Simulation summary

Compound	Symmetry	Case	Functional	Remark	Result	experiment
rhombohedral O2PbV	R-3m	uniaxial [1-100] strain of +1%	PBEsol	without LO-TO splitting	highest Γ-point phonon frequency 485 cm⁻¹	-
orthorhombic KCl (muriate of potash)	Cmcm	-	r2SCAN	-	lattice parameter a 5.347 Å; cell parameter along the b axis 9.255 Å; cell length c 6.241 Å; density 1.603 g/cm³; mean NN distance 3.086 Å; average distance from Cl to its 5 nearest neighbors 3.100 Å	KCl (Fm-3m): density 1.9865 g/cm³
rhombohedral Ag2BiCl6Na	R3	-	LDA	doubtful	reciprocal of the direction-averaged inverse hole effective mass 1.647 m0	-
LuCdPO	R-3m	on the lattice of LuZnPO	HSE12	-	calculated VBM–CBM gap 1.4 eV	-
Ba2LaTaO6	R-3	+1.2% biaxial strain in the (10-10) plane	HSE06	-	calculated Eg^dir 5.217 eV; energy difference ΔE with respect to the unstrained lattice 1.386 meV/atom; direction-averaged in-plane stress σip (positive for tension) 1.881 GPa	-
tetragonal ordered Hf1.5Ti0.5Rh	P4mm	-2.25% (001) biaxial strain, out-of-plane dimension fixed	HSE06	-	average DOS within approximately ±0.2 eV of the Fermi level 0.354 states/eV per atom; energy difference ΔE with respect to the unstrained lattice 23.06 meV/atom; direction-averaged in-plane stress σip (positive for tension) -9.678 GPa	-
orthorhombic perovskite strontium zirconium trioxide	Pnma	shear strain of +2.25% between the [010] and [100] directions	PBEsol	-	lowest ω_opt(Γ) (< 0 if imaginary) 93.68 cm⁻¹; direction-averaged optical dielectric constant 4.669; static refractive index n(0) averaged over directions 2.161	-
orthorhombic NbP (niobium monophosphide)	Pnma	-	LDA	-	average DOS within approximately ±0.2 eV of the Fermi level 0.388 states/eV per atom	-
tetragonal Ag2AuMg3	P4/mmm	-	EAM (force field)	without LO-TO splitting	highest Γ-point phonon frequency 280 cm⁻¹	-
TaTiNb4Si4	P4/m	+1% biaxial strain in the (001) plane, other dimensions held	r2SCAN	-	average DOS within approximately ±0.2 eV of the Fermi level 0.516 states/eV per atom; energy difference ΔE with respect to the unstrained lattice 4.795 meV/atom; direction-averaged in-plane stress σip (positive for tension) 4.711 GPa	-
tetragonal CsRbTe	P4/nmm	-	HSE06	-	calculated Eg^dir 2.628 eV	-
tetragonal Ru2Si4TiV	P4/mmm	lattice parameters set to TiVNi2Si4 values	PBEsol	without LO-TO splitting	highest Γ-point phonon frequency 451 cm⁻¹	-